First-principles data

According to PET-MAD-S 1.6 (machine-learned potential), CdAlH5 in Immm has a minimum optical phonon frequency ω$_{min}$ at the Γ point (imaginary modes negative) of -91.12 cm^-1.